Simulation summary

r2SCAN gives intermetallic Hf2Mn3Al (P6_3/mmc, #194) a log moment slope with log volume of 1.42 and a hydrostatic bulk modulus of 95.5 GPa.